First-principles data

Calculations on melt-quenched amorphous 56.1B₂O₃–19.3Al₂O₃–24.6SiO₂ (mol%) with r²SCAN with HSE06's shift (remark: a learned potential made the glass) yield a computed Tauc optical gap of 7.405 eV and a refractive index (633 nm) of 1.491.
With r²SCAN with HSE06's shift, we obtain for amorphous Ge9Te80Se11 (remark: a learned potential made the glass; this method failed a lab check: Tauc gap, between like materials) a computed Tauc optical gap of 0.598 eV.
With r²SCAN with HSE06's shift, we obtain for melt-quenched amorphous 72.6ZrO₂–21La₂O₃–6.4Y₂O₃ (mol%) (remark: a learned potential made the glass) a computed Tauc optical gap of 5.228 eV and a refractive index (633 nm) of 2.116.
With r²SCAN with HSE06's shift, we obtain for amorphous Ta77Nb23 oxide (remark: a learned potential made the glass) a computed Tauc optical gap of 4.375 eV and a refractive index (633 nm) of 2.123.
With r²SCAN with HSE06's shift, we obtain for melt-quenched amorphous 77.3HfO₂–22.7Al₂O₃ (mol%) (remark: a learned potential made the glass) a computed Tauc optical gap of 5.671 eV and a refractive index (633 nm) of 1.968.
With r²SCAN with HSE06's shift, we obtain for melt-quenched amorphous Si₂₉Sb₉Sn₈Te₅₄ (remark: a learned potential made the glass; this method failed a lab check: Tauc gap, between like materials) a computed Tauc optical gap of 0.920 eV.
Calculations on melt-quenched amorphous 46.8Bi₂O₃–38.7HfO₂–14.5Ta₂O₅ (mol%) with r²SCAN with HSE06's shift (remark: a learned potential made the glass) yield a computed Tauc optical gap of 3.647 eV and a refractive index (633 nm) of 2.256.
Calculations on melt-quenched amorphous 83Ta₂O₅–17La₂O₃ (mol%) with r²SCAN with HSE06's shift (remark: a learned potential made the glass) yield a computed Tauc optical gap of 4.837 eV and a refractive index (633 nm) of 2.049.
Calculations on amorphous Hf63Zr20Al17 oxide with r²SCAN with HSE06's shift (remark: a learned potential made the glass) yield a computed Tauc optical gap of 5.302 eV and a refractive index (633 nm) of 2.069.
Calculations on melt-quenched amorphous Al₀.₄₆La₀.₃Hf₀.₂₄O₀.₉₈₆N₀.₄₂₃ with r²SCAN with HSE06's shift (remark: a learned potential made the glass) yield a computed Tauc optical gap of 3.890 eV and a refractive index (633 nm) of 2.088.
Calculations on melt-quenched amorphous 46Ta₂O₅–54TiO₂ (mol%) with r²SCAN with HSE06's shift (remark: a learned potential made the glass) yield a computed Tauc optical gap of 4.217 eV and a refractive index (633 nm) of 2.214.
With r²SCAN with HSE06's shift, we obtain for amorphous As46Sb18Se36 (remark: a learned potential made the glass; this method failed a lab check: Tauc gap, between like materials) a computed Tauc optical gap of 0.992 eV.